DFT results

r2SCAN predicts that a Zn atom (neighbours O at 1.92, 1.96, 2.00 and 2.08 Å; nearest metal Zn at 2.99 Å) in non-crystalline Ga-Zn oxide of metal composition Ga:Zn = 1:5 (defect-free, quenched sample 6) (remark: not checked against measurements; a learned potential made the glass) has an initial-state Zn 1s binding-energy shift (relative to its element's mean in the defect-free film) of -0.17 eV.

r2SCAN predicts that a Zn atom (bonded to 3 O and 1 H; to 4 O without the defect; 2.06 Å from the defect) at an O vacancy holding two H (charge +2; as one H on metal and a hydroxyl; the missing O was bonded to 1 Ga and 2 Zn; nearest metals Ga at 1.7 Å, Zn at 2.1 Å, Zn at 2.1 Å, Zn at 2.9 Å and Zn at 3.8 Å) in non-crystalline Ga-Zn oxide of metal composition Ga:Zn = 1:1 (remark: not checked against measurements; a learned potential made the glass; without the cell's charged background, about 0.2 eV higher per unit of positive charge; with the core hole its sign may differ) has an initial-state Zn 1s binding-energy shift (relative to its element's mean in the defect-free film) of 1.12 eV and an initial-state Zn 1s binding-energy shift (relative to the same atom without the defect) of 1.68 eV.

r2SCAN gives a Zn atom (bonded to 3 O; 2.50 Å from the defect) at two interstitial H from a split H2 (charge 0; as one H on metal and a hydroxyl; the metals nearest to either H are Zn at 1.6 Å, Ga at 2.5 Å, Zn at 2.5 Å, Ga at 3.2 Å and In at 3.7 Å) in low-density amorphous structure of InGaZnO₄ at 4.75 grams per cubic centimetre (remark: not checked against measurements; a learned potential made the glass; with the core hole its sign may differ) an initial-state Zn 1s binding-energy shift (relative to its element's mean in the defect-free film) of 0.68 eV and an initial-state Zn 1s binding-energy shift (relative to the same atom without the defect) of -0.31 eV.